First-principles data

Within PBEsol + Kubo-Greenwood, randomly placed V atoms on Ni sites in NiSi (Pnma) (3.1 per 100 lattice sites, or 6% of the Ni sites, begun with parallel moments, atoms at rest, averaged over directions, two spin channels in parallel) (remark: spin mixing could raise it) is found to have an electrical resistivity in the T → 0 limit of 93.5 uOhm cm and a residual electrical resistivity normalized by defect concentration of 30 μΩ cm per % of sites.

Randomly placed Al atoms on Ni sites in cubic Ni3Al (Pm-3m) (defects on 2.9 out of 100 sites in the crystal or 4% of nickel positions, ferromagnetic start, no atomic motion, orientational average, majority and minority spins conducting in parallel) was studied in PBEsol + Kubo-Greenwood (remark: the extrapolation to zero broadening is over 20% unsure; spin mixing could raise it; spin-orbit coupling, which is left out, would probably raise it; any ferromagnetism of this host is weak, and may not be real), where its electrical resistivity in the T → 0 limit equals 23.6 uOhm cm and its residual electrical resistivity normalized by defect concentration equals 8.2 μΩ cm per % of sites.

Randomly placed In atoms on Al sites in cubic Al (Fm-3m) (5.8 defects per 100 lattice sites, static lattice, directionally averaged) was studied in r2SCAN + Kubo-Greenwood on PBEsol geometries, where its electrical resistivity in the T → 0 limit equals 1.5 uOhm cm and its residual electrical resistivity normalized by defect concentration equals 0.26 μΩ cm per % of sites.

Within LDA + Kubo-Greenwood on PBEsol geometries, randomly placed Ta atoms on Mo sites in cubic Mo (Im-3m) (25.0 defects per 100 lattice sites, static lattice, directionally averaged) (remark: the extrapolation to zero broadening is over 20% unsure; spin-orbit coupling, which is left out, would probably raise it) is found to have an electrical resistivity in the T → 0 limit of 6.1 uOhm cm and a residual electrical resistivity normalized by defect concentration of 0.24 μΩ cm per % of sites.

Randomly placed interstitial N atoms in Al3Zr (I4/mmm) (D023 structure, 5.8 per 100 lattice sites, atoms at rest, averaged over directions) was studied in r2SCAN + Kubo-Greenwood on PBEsol geometries (remark: not checked against measurements; the interstitials may not be on their most stable site), where its electrical resistivity in the T → 0 limit equals 83.8 uOhm cm and its residual electrical resistivity normalized by defect concentration equals 15 μΩ cm per % of sites.

Within PBEsol + Kubo-Greenwood, antisite disorder in cubic CoSi (P2_13) (LRO parameter S = 0.90 (S = 1 ordered, S = 0 random), ferromagnetic starting moments, static lattice, direction-averaged, two-current model with spin channels in parallel) (remark: not checked against measurements; spin mixing could raise it; unreliable and perhaps mostly an artifact, as the method gives even the perfect crystal a sizable resistivity; the host has few or slow carriers, so it may be off severalfold) is found to have an electrical resistivity in the T → 0 limit of 343 uOhm cm.

Randomly placed Nb atoms on Sc sites in cubic Al3Sc (Pm-3m) (concentration 23% on the scandium sublattice, 5.8 per 100 sites overall, frozen ions, orientationally averaged) was studied in r2SCAN + Kubo-Greenwood on PBEsol geometries, where its electrical resistivity in the T → 0 limit equals 31.4 uOhm cm and its residual electrical resistivity normalized by defect concentration equals 5.4 μΩ cm per % of sites.

Antisite disorder in orthorhombic TiSi (Pnma) (LRO parameter S = 0.50 (S = 1 ordered, S = 0 random), ferromagnetic starting moments, static lattice, direction-averaged, two-current model with spin channels in parallel) was studied in PBEsol + Kubo-Greenwood (remark: not checked against measurements; spin mixing could raise it; the lattice partly rebuilt itself on relaxing; a cell changed shape, which a film might not allow; relaxed without spin), where its electrical resistivity in the T → 0 limit equals 187 uOhm cm.